Simulation summary

tetragonal ordered BeSe$_{0.625}$S$_{0.375}$ (I$\bar{4}$m2); r2SCAN+D4 (remark: doubtful: it includes the strain energy of another functional's geometry); BeSe–BeS mixing energy (F$\bar{4}$3m endmembers as reference) 15.25 meV atom⁻¹
Be2SeS (P-4m2); r2SCAN+D3(BJ); BeSe–BeS mixing energy (F$\bar{4}$3m endmembers as reference) 15.16 meV atom⁻¹